formula, case, method, remark, result
interstitial H near the interfaces of the Si(110)/SiO2/HfO2 stack, "1.8 Å into the amorphous SiO2 from interface 1, the upper (110) face of Si against SiO2, bonded to 1 O at charge +1, bonded to 1 Hf + 1 Si at charge -1", HISS, one site in one model; its depth differs with its charge; the same calculation in HSE06 missed its lab check, "E(+1/-1) − E_V, with E_V of Si 0.92 eV"
MoO2F2 on C2H5/Mo(110) at a precoverage of 3.6 C2H5/nm², in-plane cell area 1.12 nm², rev-vdW-DF2, this method missed its lab check on clean surfaces; it may split as it lands, ΔE_ads relative to the clean surface (positive = weaker adsorption) 0.14 eV
reaction Ir(C2H4)2(Cp)* → Ir(C2H4)2* + (Cp)* on Ir(211) precovered with 5.5 H per nm², in-plane cell area 1.82 nm², harmonic transition-state theory on rev-vdW-DF2, "this method missed its lab check on clean surfaces' barriers; the barrier may be far too high, as the path may not begin at the reactant's lowest pose; may be too fast, as any rise to the separated fragments isn't counted", "log10 of the reactive uptake coefficient at 300 °C, excluding site blocking by the layer 0.0"
reaction Hf(CH3)(Cp)* → Hf(CH3)* + (Cp)* on Hf/N-terminated HfN(100), -, r²SCAN+rVV10//rev-vdW-DF2, the same calculation in rev-vdW-DF2 missed its lab check; DFT didn't follow the whole path, "forward barrier E_a,fwd, referenced to the adsorbed reactant 1.59 eV"